{"formula": "I6 Mo1 V1", "sg": "P-31m, no. 162", "xc": "rVV10", "net magnetic moment [μB/atom]": 0.52}
{"formula": "Cl2 I2 Mn1 Ni1", "sg": "Cm, no. 8", "case": "uniaxial [001] strain of +2.4%", "xc": "LDA", "net magnetic moment [μB/atom]": 1.13}